Simulation summary

Ba5Si2N6 [P212121]; r2SCAN meta-GGA (remark: signs depend on the cell's orientation); second harmonic generation (SHG) coefficient d14: -6.72 pm/V
Mg2HgZnS4 [I-42m]; r2SCAN meta-GGA (remark: signs depend on the cell's orientation); second harmonic generation (SHG) coefficient d14: -10.9 pm/V
Mg2HgCdS4 [No. 121]; r2SCAN meta-GGA (remark: signs depend on the cell's orientation); second harmonic generation (SHG) coefficient d14: -11.9 pm/V
PKU-5 (Al4B6O15); r2SCAN meta-GGA (remark: signs depend on the cell's orientation); second harmonic generation (SHG) coefficient d33: 1.20 pm/V; second harmonic generation (SHG) coefficient d31: -0.74 pm/V; second harmonic generation (SHG) coefficient d11: -0.52 pm/V; second harmonic generation (SHG) coefficient d22: 0.01 pm/V
ordered Mg0.5Zn0.5O [No. 122]; r2SCAN meta-GGA (remark: signs depend on the cell's orientation); second harmonic generation (SHG) coefficient d14: -3.01 pm/V
MoP2O8 [No. 18]; r2SCAN meta-GGA (remark: signs depend on the cell's orientation); second harmonic generation (SHG) coefficient d14: 0.89 pm/V
SrAg2SnSeS3 [No. 1]; r2SCAN meta-GGA (remark: signs depend on the cell's orientation); second harmonic generation (SHG) coefficient d13: 1.59 pm/V; second harmonic generation (SHG) coefficient d31: 1.51 pm/V; second harmonic generation (SHG) coefficient d32: 1.50 pm/V; second harmonic generation (SHG) coefficient d16: 0.41 pm/V
γ-zirconium phosphate (Zr(H2PO4)(PO4)·2H2O); r2SCAN meta-GGA (remark: signs depend on the cell's orientation); second harmonic generation (SHG) coefficient d22: 0.43 pm/V; second harmonic generation (SHG) coefficient d16: -0.17 pm/V; second harmonic generation (SHG) coefficient d14: 0.04 pm/V; second harmonic generation (SHG) coefficient d23: -0.01 pm/V